DFT (r2SCAN) run on Nb3Tc (No. 225) finished: shear modulus = 64 GPa, Young's modulus (Y) = 175 GPa
DFT (r2SCAN) run on SrAl3B (No. 47) finished: cell volume per atom = 19.6 Å³/atom
DFT (r2SCAN) run on Ca2Y2O5 (No. 12) finished: magnetic moment = 0.00 μ_B/atom
r2SCAN+U run on La2CuNiO5 (C2/c) finished: formation energy = -2.52 eV/atom
r2SCAN+rVV10 run on Y2MnBBi (No. 5) finished: formation energy = -0.63 eV/atom
r2SCAN+rVV10 run on (02-21)-oriented HgReCl6 surface (No. 148) (remark: may be polar) finished: surface energy = 0.36 J/m^2
DFT (r2SCAN) run on Re2Si (No. 12) finished: cell volume per atom = 13.8 Å³/atom
r2SCAN+U run on MgMnScO4 (No. 129) (remark: the magnetic order is undecided) finished: maximum on-site magnetic moment = 3.29 Bohr magnetons, μ0M = 0.61 T, absolute DOS spin polarization at EF = 72 %, energy of the lowest non-ferromagnetic order relative to the ferromagnetic state = 0.0 meV per magnetic atom
DFT (PBEsol) run on Co4PdZn5 (No. 4) finished: calculated band gap Eg = 0.00 eV
hybrid DFT (HSE06) run on CaScIO6 (No. 163) finished: calculated band gap Eg = 4.76 eV
DFT (r2SCAN) run on Ba2PF (No. 12) finished: magnetic moment = 0.00 μ_B/atom
r2SCAN+U run on Rb2CrCl5·H2O (No. 62) finished: shear modulus = 7 GPa, Young's modulus (Y) = 18 GPa
r2SCAN+rVV10 run on Mn3P2 (No. 12) finished: maximum on-site magnetic moment = 3.60 Bohr magnetons, μ0M = 0.00 T, absolute DOS spin polarization at EF = 0.00 %, energy of the lowest non-ferromagnetic order relative to the ferromagnetic state = -91.2 meV per magnetic atom
r2SCAN+U run on Sr3Co2O6 (No. 68) finished: shear modulus = 59 GPa, Young's modulus (Y) = 151 GPa
r2SCAN+U run on MgFeMo2O8 (No. 3) finished: maximum on-site magnetic moment = 3.41 Bohr magnetons, μ0M = 0.00 T, energy of the lowest non-ferromagnetic order relative to the ferromagnetic state = -3 meV per magnetic atom
DFT (r2SCAN) run on Mn2RhIr (No. 123) finished: maximum on-site magnetic moment = 3.54 Bohr magnetons, μ0M = 0.00 T, absolute DOS spin polarization at EF = 0.00 %, energy of the lowest non-ferromagnetic order relative to the ferromagnetic state = -73 meV per magnetic atom
vdW-DF3-opt2 run on Ge2As2Te5 (No. 164) finished: ρ_calc = 6.28 g/cc, decomposition energy ΔEd (compound minus competing phases) = 11 meV per atom; vs measured: density = 6.3 g/cm³ (trigonal, X-ray density)
DFT (r2SCAN) run on TiV3N4 (No. 65) finished: ρ_calc = 5.83 g/cc, decomposition energy ΔEd (compound minus competing phases) = 73 meV per atom, cohesive energy of the solid = 6.16 eV/atom, electronic DOS g(EF) = 0.46 per eV per atom
r2SCAN+rVV10 run on BiRuTaO7 (No. 186) finished: calculated smallest direct band-gap energy Eg,dir = 1.14 eV
r2SCAN+rVV10 run on KInSe2 (C2/c) finished: formation energy = -1.10 eV/atom
DFT (r2SCAN) run on (113)-oriented Ti4MnIn2Al surface (No. 123) finished: surface energy = 1.66 J/m^2
DFT (r2SCAN) run on ScW4B (Pmmn) finished: formation energy = -0.18 eV/atom
DFT (r2SCAN) run on Mn3CTe (No. 115) finished: maximum on-site magnetic moment = 3.67 Bohr magnetons, μ0M = 0.00 T, absolute DOS spin polarization at EF = 0.00 %, energy of the lowest non-ferromagnetic order relative to the ferromagnetic state = -318 meV per magnetic atom
r2SCAN+U run on SrTi3O4 (No. 63) finished: ρ_calc = 4.54 g/cc, decomposition energy ΔEd (compound minus competing phases) = 93 meV per atom